First-principles data

palladium chromium selenide PdCrSe4 in P2/m, monoclinic, ISPIN = 1
functional: r2SCAN+rVV10
remark: doubtful: it includes the strain energy of another functional's geometry
E − E(FM start): 1454 meV per Cr atom